DFT results

In-doped zinc-blende Al0.75Sc0.25N (12.5% of cations replaced), σ = 0, single SQS configuration, Al30Sc12In6N48 / r2SCAN meta-GGA (remark: not checked against measurements) / energy relative to the wurtzite-type (B4) structure 84.7 meV per formula unit
dissociative electron ionisation of an isolated SiCl2(OH) molecule giving neutral SiCl(OH), Cl⁺ and 2 outgoing electrons / CCSD(T)//ωB97X-D3(BJ) (remark: not checked against measurements) / thermodynamic energy threshold E_thr at 0 K 15.55 eV
Sc-doped zinc-blende AlN (50% of cations replaced), σ = 0, single SQS configuration, Al24Sc24N48 / DFT-LDA / unit-cell edge length a 4.572 angstrom
P at the Σ11(332)[1-10] STGB in bcc Mo, solute coverage 1.07 atoms/nm² / DFT (PBEsol) (remark: the same calculation in r2SCAN missed its lab check) / E_seg at the most stable site (reference: most stable site in bulk Mo, negative = bound) -1.20 eV
adsorbate-free (111) surface of CoSi2 with Si/Co/Si as its top three atomic layers, surface Si atom (bonded to H, 3 Co and 3 Si, and to Si of the adsorbate; 0.1 Å below the adsorbate-free surface's top heavy atom) beside reacted SiH3Cl (split into SiH3 (on Co and Si) and Cl (on Co and Si)), coverage 0.91 × 10¹⁴ cm⁻² / PBEsol ΔSCF on r2SCAN+rVV10 geometries (remark: its lab check passed, but had no case like this; other products may be lower) / BE(Si 2p3/2) relative to the Fermi edge with single-line experimental calibration 99.61 eV / Si 2p3/2 binding energy shift relative to the substrate peak 0.03 eV
N_O defect in a-In-Ga-O (In/Ga = 3/1), fourfold O site in the pristine host, with Ga at 1.91 Å and In at 2.20, 2.21 and 2.33 Å / HSE06 (relaxed in HSE06) (remark: a learned potential made the glass; not checked against measurements, and a related check on crystals missed; one site in one model) / ΔE_rxn of O vacancy filling (½N2 reference, charge 0 → -1, E_F = E_C, negative when favored) -0.21 eV / ΔE_rxn of O vacancy filling (½N2 reference, charge +2 → -1, E_F = E_C, negative when favored) 0.59 eV
initially bare wurtzite ZnO(10-10), after adsorbing 3.0 HF per nm², 1.34 nm² cell / r2SCAN+rVV10 / Bader charge state (average net charge) of newly added F attached to 1 Zn -0.76 e / mean length of the F-Zn bonds formed by added F with Zn coordination number 1 1.862 angstrom
gas-phase negative ion formation via e⁻ + ZnCl(OAc) → Zn(OAc) + Cl⁻ / ωB97M-V//ωB97X-D3(BJ) (remark: not checked against measurements) / thermodynamic energy threshold E_thr at 0 K 0.88 eV
gas-phase reaction Mo(NtBu)2(NMe2)2 → Mo(NtBu)2H(NMe2) + MeN=CH2 / PBE0-D3(BJ) (remark: not checked against measurements) / ΔH‡_298K for a single step 190.8 kJ/mol / entropy of activation at 298 K and 1 bar (one step) -16 J/(mol K)
α-cristobalite SiO2(101) with 4.9 Q³ silanols/nm², surface O atom (bonded to Si, and to Hf of the adsorbate; 0.4 Å below the adsorbate-free surface's top heavy atom) beside the adsorbed product of the step O-Hf(C5H5)(NMe2)(OH)* + H2O → O-Hf(C5H5)(OH)2* + HNMe2 (earlier: HfCp(NMe2)3 binds at O-H and loses NMe2 as HNMe2, then H2O replaces the grafted group's NMe2 with OH, releasing HNMe2), coverage 0.61 × 10¹⁴ cm⁻² / HSE06 ΔSCF on r2SCAN+rVV10 geometries (remark: its lab check passed, but had no case like this; the product may have lower forms) / O 1s core-level binding energy (CLBE, from the surface's pre-adsorption vacuum level, aligned to one measured peak) 536.84 eV / O 1s binding energy shift relative to the substrate peak -1.12 eV
α-aluminum(III) oxide, carbon at the oxygen position (C_O), charge +3, spin 1/2, about C1 symmetry, nucleus: O with 1 C at 1.41 Å and 3 Al at 1.89 to 2.19 Å, 1.41 Å from the atom with the most spin / PBEsol on HSE06 geometries / ¹⁷O hyperfine coupling (A_xx + A_yy + A_zz)/3 -3.17 MHz / ¹⁷O axial hyperfine parameter b with A∥ = a + 2b -14.8 MHz / ¹⁷O nuclear quadrupole coupling e²Qq/h -7.35 MHz / net spin within the atom's Voronoi cell 0.083 electrons
clean (0001) facet of Ru, bis(ethylcyclopentadienyl)ruthenium adsorbed on a full inhibitor layer of butanal (bound by butanal → C4H7O* + ½ H2; 3.8 per nm²), lateral cell area: 1.57 nm² / rev-vdW-DF2//r2SCAN+rVV10 (remark: not checked against measurements) / ΔE_ads for the molecularly adsorbed state (negative = stable) -0.70 eV
SiF3N(CH3)2(ads) → SiF2N(CH3)2(ads) + F(ads) on tetragonal MoSi2(110) (Mo/Si termination) / RPBE//rev-vdW-DF2 (remark: DFT didn't follow the whole path; the reactant is unbound in this method, so this means little) / E_a from the adsorbed reactant 0.60 eV
amorphous InGaZnO4 (cooled at 270 K/ps), Zn atom (bonded to 4 O; 3.59 Å from the defect) at an O vacancy holding two H (charge +2; as one H on metal and a hydroxyl; the missing O was bonded to 2 In and 1 Ga; nearest metals Ga at 1.8 Å, In at 2.4 Å, Zn at 2.9 Å, In at 3.0 Å and In at 3.7 Å) / HSE06 on r2SCAN geometries (remark: such values missed their lab check; a learned potential made the glass) / ⁶⁷Zn quadrupole coupling C_Q (eQV_zz/h) 24.1 MHz
Ga2S3 monolayer (α-In2Se3 prototype), at -1% biaxial strain, in a form with sixfold metals and the middle anion centred (AbCaB), on the polar form's lattice / DFT-LDA (remark: not checked against measurements) / energy measured from that of the polar configuration 280.26 meV per 5-atom cell
zinc-blende SiGe, copper at the silicon position (Cu_Si), an ordered alloy, charge -2, spin 1/2, about Cs symmetry, nucleus: Si with 4 Ge at 2.41 Å, 5.88 Å from the atom with the most spin, mean of 2 alike / HSE06 hybrid DFT / net spin within the atom's Voronoi cell 0.039 electrons / net s-electron spin within the atom's projector augmented-wave sphere 0.003 electrons / p-projected spin magnetization within the atom's PAW sphere 0.013 electrons / d-projected spin magnetization within the atom's PAW sphere 0.001 electrons
β-Ga2O3 in C2/m, N on O's site next to a vacancy of Ga, charge +3, spin 1/2, on the Ga site with 4 O at a mean 1.84 Å and the O site with 3 Ga at a mean 1.91 Å, about Cs symmetry, nucleus: Ga with 4 O at 1.83 to 1.86 Å, 5.49 Å from the atom with the most spin / PBEsol on HSE06 geometries / ⁶⁹Ga quadrupolar coupling constant C_Q 17.6 MHz / net spin within the atom's Voronoi cell 0.002 electrons
otherwise uncovered silicon (001) surface with 2×1 periodicity, reaction SnH2* → SnH* + H* (decomposition of an adsorbed fragment; the group's H moves to a surface Si atom that is bonded to its site) bridging neighbouring atoms of two dimers in one row (Si and Si), 2.36 nm² slab cell / RPBE//r2SCAN+rVV10 (remark: not checked against measurements; a state with two lone dangling bonds may have a lower, spin-polarized form) / reaction energy, E(products) − E(reactants) -0.63 eV
Al(CH2CHCH2)(C2H5)2 on Al/Rh-terminated RhAl(110) / optB88-vdW//rev-vdW-DF2 (remark: the same calculation in rev-vdW-DF2 missed its lab check) / adsorption energy, with more negative values meaning stronger binding -2.25 eV / energy of formation from Al(s), CH4(g) and H2(g) 3.69 eV
amorphous Ga-Zn oxide (Ga:Zn = 1:2), O atom (bonded to 1 Ga and 3 Zn at 1.88 to 2.05 Å), defect-free, quenched sample 2 / r2SCAN meta-GGA (remark: such values missed their lab check; a learned potential made the glass; the sign means little, as η is near 1) / C_Q (e²qQ/h) of ¹⁷O 2.26 MHz / electric-field-gradient (EFG) asymmetry η 0.97
amorphous oxide with a metal composition of In:Ga:Zn = 5:1:6, O atom (bonded to 3 In and 1 Zn; 3.14 Å from the defect) at an O vacancy (charge 0; the missing O was bonded to 2 In and 2 Zn; nearest metals Zn at 1.7 Å, In at 1.8 Å, In at 2.0 Å, Zn at 2.4 Å and Zn at 3.1 Å) / r2SCAN meta-GGA (remark: not checked against measurements; a learned potential made the glass; with the core hole its sign may differ) / initial-state O 1s binding energy relative to the average for oxygen in the defect-free film 0.10 eV / initial-state contribution to the O 1s binding energy shift, referenced to the same atom with no defect present -0.15 eV
gas-phase ion-pair formation e⁻ + Ge(OEt)3 → Ge(OEt)2⁻ + OEt⁺ (rearranged) + e⁻ / B2GP-PLYP-D3(BJ)//ωB97X-D3(BJ) (remark: not checked against measurements) / thermodynamic energy threshold E_thr at 0 K 7.61 eV
NH2/NH-terminated β-Si3N4(0001) (6.0 NH2 nm⁻², 6.0 NH nm⁻²), reaction N-H* + MoF6 → N-MoF5* + HF (first ligand exchange), 1.50 nm² slab cell / rev-vdW-DF2//r2SCAN+rVV10 (remark: r2SCAN+rVV10 missed its lab check on barriers; a lower path may exist; other bonds change too) / barrier for the back reaction of the adsorbed products 0.99 eV
monoclinic HfO2 in P21/c, interstitial Ni, charge +3, spin 1/2, about C1 symmetry, nucleus: Ni with 4 O at 1.83 Å and 2 Hf at 2.56 to 2.61 Å, part of the defect and with the most spin / PBEsol on HSE06 geometries / net spin within the atom's Voronoi cell 0.642 electrons